HfO$_2$:(Ca,W) in the polar Pca2₁ phase, on 3.12% and 3.12% of cation sites respectively, zero stress, single Hf$_{30}$CaWO$_{64}$ SQS cell, homogeneous polarization switching with polar and spacer layers interchanged by DFT-LDA (remark: not checked against measurements) => energy of the reversed state relative to the start, with the dopants left in place 0.2 meV per formula unit, spontaneous polarization (half the charge switched along c) 56.4 μC/cm²
non-crystalline In–Ga–Zn oxide with [In]:[Ga]:[Zn] = 5:1:3, In atom (bonded to 5 O; 3.68 Å from the defect) at an O vacancy (charge 0; the missing O was bonded to 1 In, 1 Ga and 1 Zn; nearest metals Ga at 1.4 Å, Zn at 1.6 Å, In at 2.1 Å, Zn at 3.3 Å and Zn at 3.4 Å) by r2SCAN meta-GGA (remark: not checked against measurements; a learned potential made the glass; with the core hole its sign may differ) => initial-state In 1s binding-energy shift (relative to its element's mean in the defect-free film) 0.06 eV, initial-state In 1s binding-energy shift (relative to the same atom without the defect) 0.01 eV
zinc-blende gallium arsenide, C-vacancy pair (C$_{\mathrm{As}}$–V$_{\mathrm{As}}$), charge +1, spin 1/2, about Cs symmetry, nucleus: Ga with 4 As at 2.45 to 2.48 Å, 4.0 Å from the atom with the most spin, mean of 2 alike by DD-PBE0 on HSE06 geometries (remark: this charge is never the stable one) => net spin on the atom (in its Voronoi cell) 0.015 electrons
acetic acid adsorbed on α-cristobalite SiO2(101) with 4.9 Cl per nm², coverage 0.61 × 10¹⁴ cm⁻², molecular state by HSE06-D3//r2SCAN+rVV10 (remark: not checked against measurements) => adsorption energy (negative if bound) -0.40 eV